Task: estimate the r²SCAN+rVV10 result for a-Ta0.68Zr0.18Al0.14O2.27 (remark: a learned potential made the glass).
Answer: specific heat capacity in the harmonic approximation at 500 K 0.397 J g⁻¹ K⁻¹ and specific heat capacity in the harmonic approximation at 600 K 0.413 J g⁻¹ K⁻¹

Q: What does r²SCAN+rVV10 give for a-Al0.79Zr0.21O1.6 (remark: a learned potential made the glass)?
A: The specific heat capacity in the harmonic approximation at 500 K is 0.831 J g⁻¹ K⁻¹ and the specific heat capacity in the harmonic approximation at 600 K is 0.872 J g⁻¹ K⁻¹.

Task: estimate the r²SCAN+rVV10 result for a-Ge0.73Si0.11Zn0.1Ti0.06O1.9 (remark: a learned potential made the glass).
Answer: specific heat capacity in the harmonic approximation at 100 K 0.230 J g⁻¹ K⁻¹, specific heat capacity in the harmonic approximation at 150 K 0.331 J g⁻¹ K⁻¹, specific heat capacity in the harmonic approximation at 200 K 0.411 J g⁻¹ K⁻¹, specific heat capacity in the harmonic approximation at 250 K 0.474 J g⁻¹ K⁻¹, specific heat capacity in the harmonic approximation at 300 K 0.525 J g⁻¹ K⁻¹ and specific heat capacity in the harmonic approximation at 400 K 0.597 J g⁻¹ K⁻¹

Task: estimate the r²SCAN+rVV10 result for a-Si0.63Al0.15Sr0.12Li0.1O1.66 (remark: a learned potential made the glass).
Answer: specific heat capacity in the harmonic approximation at 500 K 0.901 J g⁻¹ K⁻¹ and specific heat capacity in the harmonic approximation at 600 K 0.954 J g⁻¹ K⁻¹

Q: What does r²SCAN+rVV10 give for amorphous Si57Mg43 oxide (remark: a learned potential made the glass)?
A: The specific heat capacity in the harmonic approximation at 500 K is 1.01 J g⁻¹ K⁻¹ and the specific heat capacity in the harmonic approximation at 600 K is 1.07 J g⁻¹ K⁻¹.

Q: What does r²SCAN+rVV10 give for amorphous silicon-hydrogen (92 at.% Si and 8 at.% H, ρ = 2.414 g/cm³) (remark: a learned potential made the glass)?
A: The specific heat capacity in the harmonic approximation at 100 K is 0.299 J g⁻¹ K⁻¹, the specific heat capacity in the harmonic approximation at 150 K is 0.462 J g⁻¹ K⁻¹, the specific heat capacity in the harmonic approximation at 200 K is 0.587 J g⁻¹ K⁻¹, the specific heat capacity in the harmonic approximation at 250 K is 0.677 J g⁻¹ K⁻¹, the specific heat capacity in the harmonic approximation at 300 K is 0.739 J g⁻¹ K⁻¹ and the specific heat capacity in the harmonic approximation at 400 K is 0.814 J g⁻¹ K⁻¹.

Q: What does r²SCAN+rVV10 give for a-Te0.39Ga0.28Sb0.27Se0.06 (remark: a learned potential made the glass)?
A: The specific heat capacity in the harmonic approximation at 500 K is 0.231 J g⁻¹ K⁻¹ and the specific heat capacity in the harmonic approximation at 600 K is 0.231 J g⁻¹ K⁻¹.

Task: estimate the r²SCAN+rVV10 result for a-Ge0.44Se0.33Si0.23 (remark: a learned potential made the glass).
Answer: specific heat capacity in the harmonic approximation at 100 K 0.224 J g⁻¹ K⁻¹, specific heat capacity in the harmonic approximation at 150 K 0.284 J g⁻¹ K⁻¹, specific heat capacity in the harmonic approximation at 200 K 0.318 J g⁻¹ K⁻¹, specific heat capacity in the harmonic approximation at 250 K 0.339 J g⁻¹ K⁻¹, specific heat capacity in the harmonic approximation at 300 K 0.352 J g⁻¹ K⁻¹ and specific heat capacity in the harmonic approximation at 400 K 0.366 J g⁻¹ K⁻¹

Q: What does r²SCAN+rVV10 give for amorphous Si56Mg32Y12 oxide (remark: a learned potential made the glass)?
A: The specific heat capacity in the harmonic approximation at 500 K is 0.898 J g⁻¹ K⁻¹ and the specific heat capacity in the harmonic approximation at 600 K is 0.947 J g⁻¹ K⁻¹.

Task: estimate the r2SCAN result for amorphous Co59B35Sc6 (remark: a learned potential made the glass).
Answer: specific heat capacity in the harmonic approximation at 100 K 0.219 J g⁻¹ K⁻¹, specific heat capacity in the harmonic approximation at 150 K 0.327 J g⁻¹ K⁻¹, specific heat capacity in the harmonic approximation at 200 K 0.400 J g⁻¹ K⁻¹, specific heat capacity in the harmonic approximation at 250 K 0.450 J g⁻¹ K⁻¹, specific heat capacity in the harmonic approximation at 300 K 0.486 J g⁻¹ K⁻¹ and specific heat capacity in the harmonic approximation at 400 K 0.529 J g⁻¹ K⁻¹

Task: estimate the r²SCAN+rVV10 result for a-SiB (atomic ratio Si:B = 60:40, ρ = 2.215 g/cm³) (remark: a learned potential made the glass).
Answer: specific heat capacity in the harmonic approximation at 500 K 1.02 J g⁻¹ K⁻¹ and specific heat capacity in the harmonic approximation at 600 K 1.06 J g⁻¹ K⁻¹

Q: What does r2SCAN give for amorphous Co71B24Mo5 (remark: a learned potential made the glass)?
A: The specific heat capacity in the harmonic approximation at 500 K is 0.475 J g⁻¹ K⁻¹ and the specific heat capacity in the harmonic approximation at 600 K is 0.484 J g⁻¹ K⁻¹.

Q: What does r²SCAN+rVV10 give for amorphous silicon boron oxynitride (B/(Si+B) = 0.19, N/(N+O) = 0.5) (remark: a learned potential made the glass; the cells have voids)?
A: The specific heat capacity in the harmonic approximation at 500 K is 1.00 J g⁻¹ K⁻¹ and the specific heat capacity in the harmonic approximation at 600 K is 1.08 J g⁻¹ K⁻¹.

Q: What does r2SCAN give for amorphous Fe78Si13B9 (remark: a learned potential made the glass)?
A: The specific heat capacity in the harmonic approximation at 100 K is 0.240 J g⁻¹ K⁻¹, the specific heat capacity in the harmonic approximation at 150 K is 0.340 J g⁻¹ K⁻¹, the specific heat capacity in the harmonic approximation at 200 K is 0.398 J g⁻¹ K⁻¹, the specific heat capacity in the harmonic approximation at 250 K is 0.432 J g⁻¹ K⁻¹, the specific heat capacity in the harmonic approximation at 300 K is 0.454 J g⁻¹ K⁻¹ and the specific heat capacity in the harmonic approximation at 400 K is 0.478 J g⁻¹ K⁻¹.

Task: estimate the r²SCAN+rVV10 result for amorphous Si85N15 at 2.255 g/cm³ (remark: a learned potential made the glass).
Answer: specific heat capacity in the harmonic approximation at 500 K 0.862 J g⁻¹ K⁻¹ and specific heat capacity in the harmonic approximation at 600 K 0.889 J g⁻¹ K⁻¹

Task: estimate the r²SCAN+rVV10 result for amorphous Ge74Bi20Al6 oxide (remark: a learned potential made the glass).
Answer: specific heat capacity in the harmonic approximation at 100 K 0.186 J g⁻¹ K⁻¹, specific heat capacity in the harmonic approximation at 150 K 0.263 J g⁻¹ K⁻¹, specific heat capacity in the harmonic approximation at 200 K 0.322 J g⁻¹ K⁻¹, specific heat capacity in the harmonic approximation at 250 K 0.369 J g⁻¹ K⁻¹, specific heat capacity in the harmonic approximation at 300 K 0.406 J g⁻¹ K⁻¹ and specific heat capacity in the harmonic approximation at 400 K 0.457 J g⁻¹ K⁻¹

Q: What does r²SCAN+rVV10 give for amorphous Ta46Ti38Ge16 oxide (remark: a learned potential made the glass)?
A: The specific heat capacity in the harmonic approximation at 100 K is 0.159 J g⁻¹ K⁻¹, the specific heat capacity in the harmonic approximation at 150 K is 0.241 J g⁻¹ K⁻¹, the specific heat capacity in the harmonic approximation at 200 K is 0.306 J g⁻¹ K⁻¹, the specific heat capacity in the harmonic approximation at 250 K is 0.356 J g⁻¹ K⁻¹, the specific heat capacity in the harmonic approximation at 300 K is 0.393 J g⁻¹ K⁻¹ and the specific heat capacity in the harmonic approximation at 400 K is 0.444 J g⁻¹ K⁻¹.

Q: What does r2SCAN give for Co0.64B0.26Si0.1 amorphous alloy (remark: a learned potential made the glass)?
A: The specific heat capacity in the harmonic approximation at 100 K is 0.217 J g⁻¹ K⁻¹, the specific heat capacity in the harmonic approximation at 150 K is 0.324 J g⁻¹ K⁻¹, the specific heat capacity in the harmonic approximation at 200 K is 0.395 J g⁻¹ K⁻¹, the specific heat capacity in the harmonic approximation at 250 K is 0.442 J g⁻¹ K⁻¹, the specific heat capacity in the harmonic approximation at 300 K is 0.474 J g⁻¹ K⁻¹ and the specific heat capacity in the harmonic approximation at 400 K is 0.512 J g⁻¹ K⁻¹.

Q: What does r²SCAN+rVV10 give for amorphous C61H24B15 at 2.814 g/cm³ (remark: a learned potential made the glass; the glass is under strong stress)?
A: The specific heat capacity in the harmonic approximation at 100 K is 0.0818 J g⁻¹ K⁻¹, the specific heat capacity in the harmonic approximation at 150 K is 0.215 J g⁻¹ K⁻¹, the specific heat capacity in the harmonic approximation at 200 K is 0.385 J g⁻¹ K⁻¹, the specific heat capacity in the harmonic approximation at 250 K is 0.576 J g⁻¹ K⁻¹, the specific heat capacity in the harmonic approximation at 300 K is 0.771 J g⁻¹ K⁻¹ and the specific heat capacity in the harmonic approximation at 400 K is 1.14 J g⁻¹ K⁻¹.

Q: What does r²SCAN+rVV10 give for a-Ga0.51Si0.3W0.19O1.94 (remark: a learned potential made the glass)?
A: The specific heat capacity in the harmonic approximation at 100 K is 0.195 J g⁻¹ K⁻¹, the specific heat capacity in the harmonic approximation at 150 K is 0.286 J g⁻¹ K⁻¹, the specific heat capacity in the harmonic approximation at 200 K is 0.357 J g⁻¹ K⁻¹, the specific heat capacity in the harmonic approximation at 250 K is 0.414 J g⁻¹ K⁻¹, the specific heat capacity in the harmonic approximation at 300 K is 0.459 J g⁻¹ K⁻¹ and the specific heat capacity in the harmonic approximation at 400 K is 0.523 J g⁻¹ K⁻¹.

Task: estimate the r²SCAN+rVV10 result for amorphous C57H25Si18 at 2.700 g/cm³ (remark: a learned potential made the glass; the glass is under strong stress).
Answer: specific heat capacity in the harmonic approximation at 500 K 1.23 J g⁻¹ K⁻¹ and specific heat capacity in the harmonic approximation at 600 K 1.38 J g⁻¹ K⁻¹

Q: What does r2SCAN give for amorphous Ga75Fe18.8Co6.2 (remark: a learned potential made the glass)?
A: The specific heat capacity in the harmonic approximation at 500 K is 0.367 J g⁻¹ K⁻¹ and the specific heat capacity in the harmonic approximation at 600 K is 0.370 J g⁻¹ K⁻¹.

Q: What does r²SCAN+rVV10 give for amorphous Hf40Zr40Ba20 oxide (remark: a learned potential made the glass)?
A: The specific heat capacity in the harmonic approximation at 500 K is 0.385 J g⁻¹ K⁻¹ and the specific heat capacity in the harmonic approximation at 600 K is 0.396 J g⁻¹ K⁻¹.

Q: What does r²SCAN+rVV10 give for a-C0.48B0.26N0.26 (ρ = 3.254 g/cm³) (remark: a learned potential made the glass; the glass is under strong stress)?
A: The specific heat capacity in the harmonic approximation at 100 K is 0.0676 J g⁻¹ K⁻¹, the specific heat capacity in the harmonic approximation at 150 K is 0.189 J g⁻¹ K⁻¹, the specific heat capacity in the harmonic approximation at 200 K is 0.350 J g⁻¹ K⁻¹, the specific heat capacity in the harmonic approximation at 250 K is 0.526 J g⁻¹ K⁻¹, the specific heat capacity in the harmonic approximation at 300 K is 0.700 J g⁻¹ K⁻¹ and the specific heat capacity in the harmonic approximation at 400 K is 1.01 J g⁻¹ K⁻¹.